First-principles data

Compound & Symmetry & Case & Method & Remark & Result & observed \\
\hline
Cs2F5MoO & #107 & - & LDA & - & maximum site-projected spin moment 0.817 Bohr magnetons & - \\
Co3O6Rb & #12 & - & PET-OMat-S (machine-learned potential) & - & bulk modulus 53 GPa & - \\
TaV8Mo & C2/m & - & MACE-MPA-0 (machine-learned potential) & - & bulk modulus 186 GPa & - \\
Na3Cu3P2Se8 & P1 & - & LAK & doubtful: it includes the strain energy of another functional's geometry & enthalpy of formation -0.54 eV atom⁻¹ & - \\
CoIrMnPb & #44 & - & PBEsol+DMFT & - & largest persistent d-electron local moment in the paramagnet 3.767 Bohr magnetons; max. d-shell μ_inst 3.888 Bohr magnetons & - \\
(10-10) Au3Cu2Zn3 surface & #189 & 6.0 Å thin film & PBEsol & - & surface energy per unit area 1.19 J/m2 & - \\
LaRh6Sn4 & #187 & - & HSE12s & - & DOS within ~0.4 eV of EF 0.324 states/eV per atom & - \\
AlPt3 & #140 & Si replacing Al, substituted fraction x = 1/8 & r2SCAN & - & length of lattice vector a 5.465 angstrom; lattice parameter c 7.901 angstrom; mean dopant–neighbour distance over the 12 closest atoms 2.747 angstrom; volume change per atom -0.042 % & - \\
cubic calcium metasilicate perovskite & - & W replacing Ca, substituted fraction x = 1/8 & mBEEF & - & M_tot per cell 4 Bohr magnetons; maximum site-projected spin moment 3.192 Bohr magnetons & - \\
Ti4N5 & I4/m & (100) surface, 13.2 Å film & HSE06 & - & work function φ 3.19 eV & - \\
Ti6GaC & R-3 & - & vdW-DF2 & - & calculated bandgap energy 0.00 eV & - \\
(100) ordered K0.6Na0.4I surface & #71 & 9.5 Å thin film & HSE12s & - & calculated smallest valence-to-conduction band gap at the same k-point 4.284 eV & - \\
Cd3S4Se3Zn4 & #160 & neutral O interstitial defect, vs. pure elements, 42 atoms/cell & vdW-DF2 & doubtful: it includes the strain energy of another functional's geometry & formation energy E_f 0.14 eV & - \\
Ir2PdY3 & #12 & Pt replacing Pd, substituted fraction x = 1/4 & r2SCAN & - & length of lattice vector a 4.921 angstrom; unit cell dimension b 14.76 angstrom; lattice parameter c 3.363 angstrom; mean dopant–neighbour distance over the 14 closest atoms 3.185 angstrom; volume change per atom -0.080 % & - \\
AlCuSTe & #40 & - & r2SCAN & - & enthalpy of formation -0.59 eV atom⁻¹ & - \\
pyrochlore calcium pyrotantalate & - & Sb replacing Ca, substituted fraction x = 1/8 & DD-RSH-CAM & - & M_tot per cell 1 Bohr magnetons; maximum site-projected spin moment 0.212 Bohr magnetons & - \\
Au3InSc4 & #12 & - & mBEEF & - & DOS within ~0.4 eV of EF 0.676 states/eV per atom & - \\
CoPdNi2 & Cm & neutral Ni-on-Co antisite, 36-atom cell & r2SCAN & - & mean outward relaxation of the nearest neighbours around the defect -0.002 angstrom; maximum host-atom displacement Δr_max 0.015 angstrom & - \\
Cu2Mg3Rh & #164 & neutral O interstitial defect, vs. pure elements, 36 atoms/cell & PBEsol & - & formation energy E_f -3.02 eV & - \\
La3AuGa3Ge2 & P-62m & (10-10) surface, 18.9 Å film & HSE06 & - & calculated bandgap energy 0.00 eV & - \\
Ga3U & #221 & - & PBEsol & - & DOS within ~0.4 eV of EF 1.256 states/eV per atom; maximum site-projected spin moment 1.905 Bohr magnetons & ordered moment 0.95 μB (Cu3Au type, for U, 27 K, neutron diffraction) \\
AgGa6Sn & #123 & neutral Sn vacancy defect, vs. pure elements, 32 atoms/cell & PBEsol & - & formation energy E_f 0.51 eV & - \\
Ni9YZr2 & #123 & - & LDA (VWN) & doubtful & DOS within ~0.4 eV of EF 0.428 states/eV per atom & - \\
C5MoSi2Ta2 & #156 & - & HSE06 & - & DOS within ~0.4 eV of EF 0.337 states/eV per atom & - \\